Computed values

We ran optB86b-vdW on cubic Ra2LaOsO6 (space group Fm-3m, #225) (remark: not the ground state) and found that its magnetization M is 0.29 μ_B/atom.
When cubic Mg3NBi (space group Pm-3m, #221) is calculated with PET-OMat-S+D3(BJ) (machine-learned potential), the V/N is 16.7 Å^3/atom.
When TiPtNiZn (space group I-4m2) (-1.5% uniaxial strain along [100]) is calculated with r2SCAN, the lowest zone-centre optic mode frequency (negative when imaginary) is 139.8 cm-1.
When monoclinic ordered Sr2TeBr0.5Cl1.5 (space group Cm, #8) is calculated with HSE06+D3(BJ), the formation energy is -2.45 eV/atom.
We ran r2SCAN on orthorhombic Fr2CuAgTiTe4 (space group C222, #21) (remark: doubtful) and found that its hole conductivity effective mass (directional harmonic mean) is 1.024 mₑ.
When orthorhombic AgHg2InSe2S2 (space group Fmm2, #42) is calculated with MACE-MPA-0+D3(BJ) (machine-learned potential), the S-wave velocity of the polycrystalline material is 1.206 km/s and the Debye temperature derived from elastic moduli is 135.7 K.
We ran HSE06 on monoclinic ordered Ge0.75Si0.25C (space group Pm, #6) (remark: without LO-TO splitting) and found that its highest optical phonon frequency at Γ is 1108 cm-1.
We ran PET-MAD-S 1.6 (machine-learned potential) on rhombohedral Na4BaAs2 (space group R-3m, #166) and found that its elastic constant C44 is 16.75 GPa, its Hill-averaged Poisson ratio is 0.214, its polycrystalline longitudinal sound velocity is 3.998 km/s, its S-wave velocity of the polycrystalline material is 2.412 km/s and its Debye temperature derived from elastic moduli is 264.7 K.
When TaMnRu2 (space group P4/mmm) is calculated with GAM, the magnetization M is 1.00 μ_B/atom.
When orthorhombic GeSiC (space group Imm2, #44) (ε_[100] = +3%, uniaxial) is calculated with GFN1-xTB (tight binding), the V/N is 15.6 Å^3/atom.
We ran SevenNet-0 (machine-learned potential) on Hf2IrSi2 (space group Immm) and found that its lowest zone-centre optic mode frequency (negative when imaginary) is 75.71 cm-1.
We ran r2SCAN on tetragonal ordered Rb0.5Na0.5MgP (space group P4mm, #99) and found that its V/N is 25.1 Å^3/atom.